{"compound": "(1 0 0) Ni2La2Ca surface", "space_group": "Cmmm", "system": "8.3 Å film", "method": "HISS", "electron work function [eV]": 2.3}
{"compound": "Pd9ZrHf2", "space_group": "P4/mmm", "system": "v_Pd[0] center (site 4 of 4), 24-atom cell", "method": "SOGGA", "remark": "doubtful: the average over energy may be far from the value at the Fermi level itself, and can even change the other way", "average DOS within approximately ±0.4 eV of the Fermi level [states/eV per atom]": 0.449}